{"compound": "niobium pentafluoride", "space_group": "I4/m", "method": "optB88-vdW", "remark": "doubtful", "average electron effective mass [m_e]": 2.82}
{"compound": "TlSbSn₂O₆", "space_group": "Amm2", "method": "PBEsol", "average electron effective mass [m_e]": 0.43}
{"compound": "BaCa₂Ti₃O₉", "space_group": "Cmmm", "method": "PBE", "average electron effective mass [m_e]": 0.57}
{"compound": "BaSrF2Cl2", "space_group": "Imma", "system": "+0.5% uniaxial strain along [010]", "method": "PBE+D3(BJ)", "average electron effective mass [m_e]": 0.56}
{"compound": "K2SeBr6", "space_group": "Fm-3m", "system": "+1% biaxial strain in the (001) plane", "method": "GLLB-SC", "average electron effective mass [m_e]": 0.38}
{"compound": "BiSbSTe₂", "space_group": "R3m", "system": "under biaxial strain of -1% in the (0001) plane", "method": "r²SCAN+D4", "remark": "doubtful", "average electron effective mass [m_e]": 0.20}
{"compound": "LaHfNO2", "space_group": "Pmma", "system": "on the lattice of LaTiNO2", "method": "r2SCAN", "average electron effective mass [m_e]": 0.51}
{"compound": "K4CdP2", "space_group": "R-3m", "system": "+1.6% uniaxial strain along [11-20], other dimensions held", "method": "PBEsol", "average electron effective mass [m_e]": 0.26}
{"compound": "Cs2PbSnBr6", "space_group": "P4/m", "method": "RPBE", "average electron effective mass [m_e]": 0.23}
{"compound": "SnGe3Si2N8", "space_group": "Imm2", "method": "SCAN", "average electron effective mass [m_e]": 0.24}
{"compound": "Hf₂Zr₃O₁₀", "space_group": "R-3m", "system": "P = 4 GPa", "method": "PBEsol", "average electron effective mass [m_e]": 0.83}
{"compound": "hafnium titanate", "space_group": "I4₁md", "system": "P = 15 GPa", "method": "BLYP", "average electron effective mass [m_e]": 2.04}
{"compound": "TiSi4C5", "space_group": "Imm2", "method": "GFN1-xTB (tight binding)", "remark": "doubtful", "average electron effective mass [m_e]": 4.35}
{"compound": "TaNbO₅", "space_group": "Pmn2₁", "system": "under biaxial strain of -1.5% in the (001) plane", "method": "PBEsol", "average electron effective mass [m_e]": 0.49}
{"compound": "InGaN₂", "space_group": "P3m1", "system": "-0.5% [0001] uniaxial strain", "method": "GLLB-SC", "average electron effective mass [m_e]": 0.10}
{"compound": "NaAgO", "space_group": "I4/mmm", "method": "PBEsol", "average electron effective mass [m_e]": 0.53}
{"compound": "InAl₂P₂As", "space_group": "P3m1", "method": "PBE+D3(BJ)", "average electron effective mass [m_e]": 0.36}
{"compound": "Se3As2S11", "space_group": "P-1", "system": "-0.8% uniaxial strain along [001]", "method": "PBE+D3(BJ)", "remark": "doubtful", "average electron effective mass [m_e]": 0.52}
{"compound": "Li8HfO6", "space_group": "R-3", "system": "+3.6% biaxial strain in the (0001) plane", "method": "r2SCAN", "remark": "doubtful", "average electron effective mass [m_e]": 0.67}
{"compound": "MoSSe", "space_group": "P-6m2", "method": "PBE", "average electron effective mass [m_e]": 0.64}
{"compound": "WMoS₃Se", "space_group": "Cm", "system": "under biaxial strain of -0.75% in the (100) plane", "method": "PBE", "remark": "doubtful", "average electron effective mass [m_e]": 0.58}
{"compound": "otavite (cadmium carbonate)", "system": "biaxially strained by +4.5% in the (0001) plane, cell otherwise fixed", "method": "RPBE", "average electron effective mass [m_e]": 0.53}
{"compound": "monoclinic hafnia", "system": "biaxially strained by +2% in the (001) plane, cell otherwise fixed", "method": "PBE", "average electron effective mass [m_e]": 1.58}
{"compound": "CdMnCl₄", "system": "2D slab, in-plane uniaxial ε = +1%, ⊥ shortest lattice translation", "method": "PBE", "remark": "doubtful", "average electron effective mass [m_e]": 1.06}
{"compound": "Sc3InN4", "space_group": "P21/m", "system": "+1.5% uniaxial strain along [100]", "method": "SCAN", "average electron effective mass [m_e]": 0.45}
{"compound": "Cd₄S₂SeTe", "space_group": "Cm", "system": "under biaxial strain of -3% in the (001) plane", "method": "PBEsol", "remark": "doubtful: the gap is so narrow that the bands may be inverted", "average electron effective mass [m_e]": 0.07}
{"compound": "Cs₃AgO", "space_group": "P6₃/mmc", "method": "mBJ", "average electron effective mass [m_e]": 0.62}
{"compound": "SrAl₂SnO₆", "space_group": "I-42m", "system": "P = 6 GPa", "method": "PBEsol", "average electron effective mass [m_e]": 0.33}
{"compound": "wurtzite zinc(II) selenide", "space_group": "P6₃mc", "system": "under biaxial strain of -1.5% in the (0001) plane", "method": "LDA", "average electron effective mass [m_e]": 0.09, "experimental value": "unstrained ZnSe (cubic, F-43m): electron mass = 0.17 m_e"}
{"compound": "Ba₂SnTiO₆", "space_group": "P4mm", "system": "shear strain of +4.5% between the [001] and [100] directions", "method": "r2SCAN", "average electron effective mass [m_e]": 0.52}
{"compound": "LuAl₃O₆", "space_group": "R3", "method": "LDA", "average electron effective mass [m_e]": 0.40}
{"compound": "Al₃PAsSb", "space_group": "P3m1", "method": "PBE", "average electron effective mass [m_e]": 0.15}